β-Si3N4(0001) with 6.0 OH and 6.0 NH per nm², etch step (*N)Si(OH)3 + H2O(g) + H2O(g) → *NH + H2O(g) + Si(OH)4(g) (H2O breaking the last Si-N back bond, with a second H2O as the proton's relay; once the site has reacted with 2 H2O), 1.50 nm² cell; RPBE//r²SCAN+rVV10 (remark: not checked against measurements; the reference surface relaxed to a lower form; the surface is metastable, as it has a lower form); E_coads (both molecules before reaction, negative when bound): -0.54 eV; net energy change from isolated reactants to isolated products: -0.74 eV; energy change on forming the adsorbed products from the separated reactants: -0.91 eV; energy required to desorb both gaseous products: 0.16 eV
amorphous SiO2 with 4.1 OH per nm², etch step (*O)2SiF2 + HF(g) + iPrOH(g) → (*O)SiF3 + *OH + CH3(CH(CH3)(OH))(g) (HF breaking the Si-O back bond, with iPrOH as the proton's relay; once the site has reacted with 1 HF), at the Si that starts bonded to F at 1.57, F at 1.58, O at 1.60 and O at 1.61 Å, whose 1.61 Å bond breaks, 1.45 nm² cell; rev-vdW-DF2//r²SCAN+rVV10 (remark: not checked against measurements; one patch of a glass that a learned potential made; one site of one small amorphous model; the surface is metastable, as it has a lower form); E_coads (both molecules before reaction, negative when bound): -1.65 eV